DFT results

HSE06 predicts that In₃GaP₃As (space group Pm) has a unit-cell parameter a of 5.852 angstrom, a unit-cell parameter b of 4.121 angstrom, a lattice parameter c of 8.272 angstrom, a ρ_calc of 4.845 g/cm^3, a ⟨d_NN⟩ of 2.478 angstrom and an interaxial angle β in the conventional cell of 90.07 degrees.
Measurements on Zr (α, P63/mmc) find a density of 6.5 g/cm³. PBEsol predicts that Zr (space group Fm-3m) has a unit-cell parameter a of 4.466 angstrom, a ρ_calc of 6.804 g/cm^3, a ⟨d_NN⟩ of 3.158 angstrom and a Zr–neighbour distance averaged over the 12 closest atoms of 3.158 angstrom.
r²SCAN predicts that Li₃Cl₂At (space group Imm2) ((001) biaxial strain, ε = +2.4%) has a unit-cell parameter a of 4.325 angstrom, a unit-cell parameter b of 12.95 angstrom, a lattice parameter c of 5.344 angstrom, a ρ_calc of 3.348 g/cm^3, a ⟨d_NN⟩ of 2.457 angstrom and a minimum first-shell distance around Li of 2.365 angstrom.
r²SCAN predicts that AgPN₂ (space group I4̄2d) has a unit-cell parameter a of 4.868 angstrom, a lattice parameter c of 7.447 angstrom, a ρ_calc of 6.279 g/cm^3, a ⟨d_NN⟩ of 1.831 angstrom and a P–neighbour distance averaged over the 4 closest atoms of 1.642 angstrom.
r²SCAN gives ZrTaAlC (space group P6₃mc) a unit-cell parameter a of 3.178 angstrom, a lattice parameter c of 14.30 angstrom, a ρ_calc of 8.258 g/cm^3, a ⟨d_NN⟩ of 2.383 angstrom and a minimum nearest-neighbour distance for Al of 2.882 angstrom.
r²SCAN gives InAl₃N₂As₂ (space group P3m1) (pressure: 20 GPa) a unit-cell parameter a of 3.466 angstrom, a lattice parameter c of 11.66 angstrom, a ρ_calc of 5.115 g/cm^3, a ⟨d_NN⟩ of 2.073 angstrom, a minimum first-shell distance around As of 2.255 angstrom and a longest As–neighbour distance in the first coordination sphere of 2.318 angstrom.
r²SCAN gives Cd₂Sn₂AsSb₃ (space group C2) (uniaxial strain ε = +1.5% along [100]) a unit-cell parameter a of 14.42 angstrom, a unit-cell parameter b of 6.435 angstrom, a lattice parameter c of 6.438 angstrom, a ρ_calc of 5.609 g/cm^3, a ⟨d_NN⟩ of 2.727 angstrom and a minimum first-shell distance around Sn of 2.664 angstrom.
r²SCAN gives Au₂Cu₂SnSb (space group I4mm) ((001) biaxial strain, ε = +1%) a unit-cell parameter a of 4.253 angstrom, a lattice parameter c of 12.35 angstrom, a ρ_calc of 11.32 g/cm^3, a ⟨d_NN⟩ of 2.685 angstrom, a minimum first-shell distance around Sb of 2.777 angstrom and a longest Sb–neighbour distance in the first coordination sphere of 3.015 angstrom.